With HSE06 on r²SCAN geometries, we obtain for an O atom (bonded to 1 Ga and 2 Zn; 2.93 Å from the defect) at interstitial H (charge -1; as a hydroxyl; nearest metals Zn at 2.5 Å, Zn at 2.7 Å, Zn at 2.8 Å, Ga at 2.9 Å and Ga at 3.0 Å) in amorphous Ga-Zn mixed oxide with a molar Ga-to-Zn ratio of 1:2 (remark: such values missed their lab check; a learned potential made the glass; it may ionize in a larger cell; metals trap two of the electrons, and in HSE06 such forms are almost never as stable as charge +1) a C_Q (e²qQ/h) of ¹⁷O of 5.43 MHz.